First-principles data

AlLaBi₂O₆ (R3) by PBEsol -> enthalpy of mixing ΔH_mix from the R3c end members BiAlO₃ and BiLaO₃ 106.6 meV per atom